{"formula": "SiSe2 (silicon diselenide)", "sg": "P2_1/c", "xc": "r2SCAN+D3(BJ)", "lattice constant a [Å]": 6.319, "cell parameter along the b axis [Å]": 16.97, "c [Å]": 6.177, "lattice angle β of the conventional cell [°]": 100.9}